Calculated properties

Compound & Symmetry & System & Method & Remark & Result \\
\hline
3C-SiC & F$\bar{4}$3m & Na-on-Si substitution, defect conc. 1E20/cm³, zero charge, 3 unpaired e⁻ & HSE06 (partly with r2SCAN force constants) + T-matrix and Boltzmann transport & the same calculation in r2SCAN missed its lab check; leaves out scattering by the defect's spin or reorientation; the change in the bonds probably reaches beyond the atoms calculated; from a small supercell, whose images affect the defect strongly & mean rate of pure mass-difference scattering of phonons by defects at 2 THz 0.0022 ns⁻¹; mean rate of pure mass-difference scattering of phonons by defects at 3 THz 0.012 ns⁻¹; mean rate of pure mass-difference scattering of phonons by defects at 4 THz 0.040 ns⁻¹; mean rate of pure mass-difference scattering of phonons by defects at 6 THz 0.25 ns⁻¹; mean rate of pure mass-difference scattering of phonons by defects at 8 THz 1.3 ns⁻¹; mean rate of pure mass-difference scattering of phonons by defects at 12 THz 8.7 ns⁻¹ \\
m-HfO$_{2}$ & - & complex formed by a H interstitial and a H interstitial, net spin moment: 1 μB for charge -1, 0 μB for charge -2, metastable defect configuration for charge -1 & r2SCAN & one charge is never the lowest (negative U); it has rearranged away from the named sites; the pair isn't bound at some charges; such energies were too low in their lab check & vertical emission energy for radiative capture of an electron by the defect in charge state -1 0.57 eV; Franck-Condon photoionization energy for electron release from charge -2 3.74 eV \\
H-terminated Si(100)-(2×1) (one H per dimer atom) & - & etch step F2(g) → F (on a further Si and a further Si) + F (on a further Si), with the surface's Si-Si and Si-Si parted (the first reaction of F2 near the Si-O back bond of (*O)2(*SiH)SiH; O inserted in two of its back bonds), periodic slab with a lateral area of 1.18 nm² & HSE06-D3(BJ)//r2SCAN+rVV10 & not checked against measurements & E(product) − E(separated reactants) -5.37 eV \\
Mo(110), with half a layer of O in threefold hollows (2×1) & - & reaction Hf(NMe2)4 → C8H23HfN4* + H* (by C-H scission, on the surface's metal atoms; Hf(NMe2)4 = tetrakis(dimethylamido)hafnium), 1.12 nm² cell & r2SCAN+rVV10 & crowded by its periodic images; other bonds change too & d$_{TS}$(C–H) of the bond cleaved in the reaction 1.63 Å; lower bound on the imaginary frequency of the transition state 682 cm^-1 \\
Co(tmeda) adsorbed on Si-terminated CoSi2(111) & - & tmeda: tetramethylethylenediamine & rev-vdW-DF2 & this method missed its lab check & formation energy ΔE$_{f}$ with respect to solid cobalt and gaseous CH$_{4}$, NH$_{3}$ and H$_{2}$ 3.73 eV \\
bond-cleaving attack of water, assisted by F⁻, on the Si–N bond of the Si3N4 cluster model Si(NH$_{2}$)$_{2}$F-NHSiH$_{3}$ in the aqueous phase & - & microsolvated by 3 extra waters, 1 mol/L etchant, associative route, not the most favorable path found & r2SCAN-D4/SMD//B3LYP-D4 & this method missed its lab check; ωB97M-V's Si-N barriers are far below those from measured etch rates & overall free-energy barrier ΔG‡ (25 °C, largest climb from the reactants or any earlier minimum) 63.6 kJ/mol \\
gaseous ZrCl4(PH3) & - & name: tetrachloro(phosphine)zirconium & PBE0-D3(BJ)//ωB97X-D3(BJ) & not checked against measurements & vertical ionization energy 10.16 eV; IP_ad 9.49 eV; vertical EA 1.06 eV; adiabatic EA 1.49 eV; E(neutral) − E(anion) at the anion's equilibrium geometry 1.92 eV \\
amorphous SiO$_{2}$ with 4.1 OH per 100 Å² of surface & - & reaction O-H* + HfCl4 → O-HfCl3* + HCl at a full inhibitor layer of 2,2,6,6-tetramethyl-3,5-heptanedione (enol) (bound by Hthd + OH* → C11H19O2* + H2O; 1.4 per nm²), in-plane cell area 1.45 nm², pressure of the gas 10 Pa & transition-state theory on r2SCAN+rVV10 & not checked against measurements; a higher saddle may lie on the way; an unconfirmed saddle; one patch of a glass that a learned potential made; the reference layer relaxed to a lower form; the slab has a lower form; with estimated vibrations & Arrhenius activation energy of the reaction from the adsorbed state at 250 °C 0.66 eV; log₁₀ of the Arrhenius prefactor for the surface reaction starting from the adsorbed state, in s⁻¹, at 250 °C 13.1; log10[k(250 °C)/s⁻¹] for the adsorbed precursor state reacting 6.7; log10(k_−1/s⁻¹) for the reverse step at 250 °C 10.6; log10 γ (γ = reaction probability per collision) at 250 °C -1.7 \\
NiSi(010) (clean surface, Pnma indexing, b = shortest axis) & - & Si atom (in SiH3; bonded to 3 H, and to 2 Ni and Si of the surface) of reacted SiH4 (split into SiH3 (on Ni and Si) and H (on Si)), surface coverage 0.89 nm⁻² & RPBE ΔSCF on r2SCAN+rVV10 geometries & its lab check passed, but had no case like this; the thin slab distorts; the surface is metastable, as it has a lower form; other products may be lower & Si 2p3/2 core-electron binding energy (CEBE) from E$_{F}$ on a scale anchored to one measured line 100.15 eV; Si 2p3/2 CLS relative to the substrate component 0.47 eV \\
TaBe3 & R-3m & r2SCAN structure & r2SCAN & - & (ρ₀λ)_a, constant mean free path 17.3 ×10⁻¹⁶ Ω m²; product of bulk resistivity and electron mean free path for current along c, with constant mean free path 20.8 ×10⁻¹⁶ Ω m²; ρ×λ figure of merit (constant mean free path, from the isotropic average of the conductivity tensor) 18.3 ×10⁻¹⁶ Ω m² \\
NbRh & Pmma & r2SCAN structure, axes b < c < a & PBEsol & - & Fermi velocity averaged over the Fermi surface 4.73 ×10⁵ m/s \\
gaseous CoCp(chd) & - & chd: 1,3-cyclohexadiene & ωB97M-V//PBE0-D3(BJ) & - & ground-spin-state multiplicity 1 \\
H atom transfer from adsorbed SiHI$_{3}$ to the Si-terminated Mo$_{3}$Si(110) surface, leaving SiI$_{3}$* & - & - & harmonic transition-state theory on optB88-vdW//rev-vdW-DF2 & the same calculation in rev-vdW-DF2 missed its lab check on barriers; it probably has a faster way to split; only an estimate, as no saddle converged & log10 k$_{f}$(200 °C) in s⁻¹ 3.9; log10 k$_{f}$(300 °C) in s⁻¹ 5.5; log10 k$_{f}$(400 °C) in s⁻¹ 6.6; log10 of the reverse reaction rate per site in s⁻¹ at unit coverages and 300 °C 5.1; log10 of the reactive sticking coefficient at 300 °C 0.0 \\
SiMe3F adsorbed on hydroxylated α-Al2O3(0001), with 15.3 bridging OH per nm² & - & molecular adsorption, coverage 0.73 nm⁻² & rev-vdW-DF2//r2SCAN+rVV10 & not checked against measurements & adsorption energy E$_{ads}$ (negative = exothermic) -0.46 eV \\
non-crystalline Si$_{2}$N$_{2}$O & - & reaction Si-O + H2 → Si-H + H-O of one molecule with one Si-O bond, scissile bond 1.68 Å, one site picked for low product energy, Si reaction center bound to 3 O and 1 N, departing O bound to 2 Si at 89° from the scissile bond & r2SCAN+rVV10 & this method missed its lab check on reaction energies; a learned potential made the glass; other bonds change too & net reaction energy E$_{rxn}$ (reference: molecule in vacuum and empty glass matrix, negative values favorable) -0.08 eV \\
HfSiO$_{4}$/Si(001) system & - & interface 2, the lower (001) face of Si against HfSiO4 & TASK & one small model of the interface; the same calculation in HSE06 missed its lab check & ΔE$_{V}$ = E$_{V}$(Si) − E$_{V}$(a-HfSiO$_{4}$) 3.09 eV; conduction-band discontinuity ΔE$_{c}$, amorphous HfSiO$_{4}$ minus Si 1.62 eV \\
gas-phase dissociation Rh(iPr-amd)(CO)2⁺ → Rh(iPr-amd)(CO)⁺ + CO & - & iPr-amd: N,N'-diisopropylacetamidinato & ωB97M-V//ωB97X-D3(BJ) & not checked against measurements & energy of dissociation at 0 K 1.71 eV \\
a shorted capacitor of tetragonal (P4mm) BaTiO3 (001) between SrO-ended SrRuO3(001) electrodes & - & 17 cation planes thick, ending in TiO2, at -1% biaxial strain, cubic perovskite SrRuO3 strained to fit the film, abrupt single-domain model, planes counted from the interface that the polarization points away from & r2SCAN+rVV10 & not checked against measurements & out-of-plane polar cation–anion displacement in cation layer 7 0.12 Å; out-of-plane polar cation–anion displacement in cation layer 8 0.10 Å; out-of-plane polar cation–anion displacement in cation layer 9 0.12 Å; out-of-plane polar cation–anion displacement in cation layer 10 0.10 Å; out-of-plane polar cation–anion displacement in cation layer 11 0.12 Å; out-of-plane polar cation–anion displacement in cation layer 12 0.10 Å \\
HfZrO4 & Pc & Sb on Hf's site, an ordered alloy, in its lowest form at each charge & r2SCAN & not checked against measurements & relaxation volume ΔV$_{rel}$ of the +1 charge state, Fermi energy at the valence band edge 1.1 Å^3; V$_{rel}$ (q = +1, E$_{F}$ = CBM) 3.2 Å^3; dΔE_f/dε for (001) in-plane biaxial strain (positive in tension), q = +1, ε$_{F}$ = 0 at the VBM -38 meV/%; strain derivative of the defect formation energy under uniaxial tension along [100], charge state +1, Fermi level at the VBM -66 meV/% \\
gas-phase reaction IrH(CO)$_{4}$ + HCOOH → Ir(HCOO)(CO)$_{4}$ + H$_{2}$ & - & - & PW6B95-D3(BJ)//ωB97X-D3(BJ) & the same calculation in ωB97M-V missed its lab check on transition metals' reaction enthalpies & ΔH of reaction at 298 K 52.5 kJ/mol \\
boron-doped wurtzite GaN (6.25% of cation sites) & - & fully relaxed, single Ga$_{45}$B$_{3}$N$_{48}$ SQS & LDA & not checked against measurements & piezoelectrically stiffened longitudinal sound velocity along the c axis 8.31 km/s \\
amorphous Si3N4 with 4.3 NH2 and 4.3 NH per nm² & - & reaction N-H* + MoO2Cl2 → N-MoO2Cl* + HCl at a full inhibitor layer of butanoic acid (bound by nPrCOOH + NH2* → C4H7O2* + NH3; 4.3 per nm²), less one molecule per cell,, 1.16 nm² cell & rev-vdW-DF2//r2SCAN+rVV10 & not checked against measurements; its edge-sharing tetrahedra may be unusually reactive; one patch of a glass that a learned potential made; the slab has a lower form & transition-state energy relative to the separated reactants 0.70 eV; activation barrier from the adsorbed state 1.36 eV; reaction energy to the adsorbed products, relative to the separated reactants 0.44 eV; overall energy change of reaction from isolated reactants to isolated products 0.65 eV \\
(001)-oriented SrMoO$_{3}$/P4mm-KNbO$_{3}$/SrMoO$_{3}$ heterostructure with MoO$_{2}$-terminated electrodes under short-circuit boundary conditions & - & 17 cation planes with KO outermost, SrMoO$_{3}$ (Pm-3m perovskite) strained to the film's in-plane cell, sharp-interface monodomain model & r2SCAN+rVV10 & not checked against measurements; sensitive to the k-mesh; carriers spilled into the film in r2SCAN+rVV10, so barriers and fields reflect a pinned band edge, not the interface & through-thickness electric field in the film (positive along P, negative against it) -1.5 MV/cm \\
a-InGaZnO$_{4}$ (cooling rate 3 K/ps) & - & O atom (bonded to 2 In and 1 Zn; 3.66 Å from the defect) at an O vacancy holding one H (charge -1; as H on metal; the missing O was bonded to 2 In and 1 Zn; nearest metals In at 1.8 Å, In at 1.8 Å, Zn at 2.0 Å, Ga at 3.0 Å and Ga at 3.4 Å) & r2SCAN & such values missed their lab check; a learned potential made the glass; metals trap two of the electrons, and in HSE06 such forms are almost never as stable as charge +1 & C_Q (e²qQ/h) of ¹⁷O 4.62 MHz; EFG asymmetry parameter η 0.84 \\